Computed values

- Be-Si co-doped wurtzite AlN with 8.33% Be and 8.33% Si on the cation sites, σ = 0, Al40Be4Si4N48 SQS (one configuration), lowest path found for P reversal of 48 f.u., no constraint on the path: PBEsol (remark: not checked against measurements) ferroelectric switching barrier 77.0 meV per formula unit
- polar orthorhombic (Pca21) ZrO2 with Ga on 6.25% of the cation sites and compensating vacancies on 1.56% of the O sites, (001) layer under equibiaxial strain of -1%, one Zr30Ga2O63 special quasi-random cell, domain-wall-free switching with interchange of spacer and polar sublayers: r²SCAN (remark: not checked against measurements) ferroelectric switching barrier 27.4 meV per formula unit, end-point energy difference of the switching path (final minus initial) at fixed dopant arrangement 23.5 meV per formula unit, Psp (half the switching charge along c) 42.8 μC/cm2
- polar orthorhombic (Pca21) HfO2 with Ce on 12.5% of the cation sites, (001) layer under equibiaxial strain of -2%, one Hf28Ce4O64 special quasi-random cell, domain-wall-free switching with interchange of spacer and polar sublayers: r²SCAN (remark: not checked against measurements) ferroelectric switching barrier 62.4 meV per formula unit, end-point energy difference of the switching path (final minus initial) at fixed dopant arrangement 8.0 meV per formula unit, Psp (half the switching charge along c) 52.5 μC/cm2
- polar orthorhombic (Pca21) Hf0.5Zr0.5O2 with Ba on 3.12% of the cation sites and compensating vacancies on 1.56% of the O sites, (111) film at -2% biaxial strain, one quasi-random Zr16Hf15BaO63 cell, lowest unconstrained path found for polarization reversal in 32 formula units: r²SCAN (remark: not checked against measurements) ferroelectric switching barrier 29.1 meV per formula unit
- polar orthorhombic (Pca21) Hf0.5Zr0.5O2 with Sr on 3.12% of the cation sites and compensating vacancies on 1.56% of the O sites, (001) layer under equibiaxial strain of +2%, one Zr16Hf15SrO63 special quasi-random cell, domain-wall-free switching with interchange of spacer and polar sublayers: r²SCAN (remark: not checked against measurements) ferroelectric switching barrier 12.9 meV per formula unit, end-point energy difference of the switching path (final minus initial) at fixed dopant arrangement 9.9 meV per formula unit, Psp (half the switching charge along c) 39.0 μC/cm2
- B-La co-doped wurtzite AlN with 8.33% B and 8.33% La on the cation sites, zero stress, one Al40B4La4N48 SQS supercell, coherent switching path through the planar layered-hexagonal structure: PBEsol (remark: not checked against measurements) ferroelectric switching barrier 259.3 meV per formula unit, end-point energy difference of the switching path (final minus initial) at fixed dopant arrangement -5.1 meV per formula unit, Psp (half the switching charge along c) 127.8 μC/cm2
- Pca2₁ HfO2 with 12.5% Y on cation sites and compensating vacancies on 3.12% of O sites, dopants filling adjacent cation planes perpendicular to the b axis in turn, Hf28Y4O62 cell at zero stress, coherent polarization reversal in which polar layers become spacers and vice versa: PBEsol (remark: not checked against measurements) ferroelectric switching barrier 53.3 meV per formula unit, end-point energy difference of the switching path (final minus initial) at fixed dopant arrangement 34.7 meV per formula unit, Psp (half the switching charge along c) 41.9 μC/cm2
- polar orthorhombic (Pca21) Hf0.75Zr0.25O2 with La on 12.5% of the cation sites and compensating vacancies on 3.12% of the O sites, zero external stress, one special quasi-random Hf21Zr7La4O62 cell, domain-wall-free switching with interchange of the spacer and polar layers: LDA (remark: not checked against measurements) ferroelectric switching barrier 96.0 meV per formula unit, end-point energy difference of the switching path (final minus initial) at fixed dopant arrangement 89.8 meV per formula unit, Psp (half the switching charge along c) 42.2 μC/cm2
- anion-doped polar o-Hf0.5Zr0.5O2 with 3.12% of the anion sites occupied by N and 1.56% of the O sites vacant as charge compensation, (001) layer under equibiaxial strain of 0%, one Hf16Zr16O61N2 special quasi-random cell, domain-wall-free switching with interchange of spacer and polar sublayers: HSE06 on r2SCAN+rVV10 geometries (remark: not checked against measurements) ferroelectric switching barrier 63.4 meV per formula unit
- Be-Si co-doped wurtzite GaN with 16.7% Be and 16.7% Si on the cation sites, zero stress, one Ga32Be8Si8N48 SQS supercell, coherent switching path through the planar layered-hexagonal structure: HSE06 on r2SCAN+rVV10 geometries (remark: not checked against measurements) ferroelectric switching barrier 485.7 meV per formula unit
- polar o-HfO2 co-doped on the cation sublattice with Sc (12.5%) and Mo (6.25%), zero external stress, one special quasi-random Hf26Sc4Mo2O64 cell, domain-wall-free switching with interchange of the spacer and polar layers: LDA (remark: not checked against measurements; another path to the same state is lower) ferroelectric switching barrier 100.8 meV per formula unit
- polar orthorhombic (Pca21) Hf0.5Zr0.5O2 with Ga on 12.5% of the cation sites and compensating vacancies on 3.12% of the O sites, Hf14Zr14Ga4O62 SQS (one configuration), (111) film strained biaxially by 0%, collective polarization reversal, anions crossing the cation planes, Pbcm-mediated: PBEsol (remark: not checked against measurements; includes an atom's hop to another site) ferroelectric switching barrier 134.2 meV per formula unit, end-point energy difference of the switching path (final minus initial) at fixed dopant arrangement 16.8 meV per formula unit, Psp (half the switching charge along c) 75.4 μC/cm2